Calculated properties

formula; symmetry; method; remark; highest-frequency Γ mode without LO–TO splitting [1/cm]
RuGa3; P42/mnm; DFT (r2SCAN); without LO-TO splitting; 315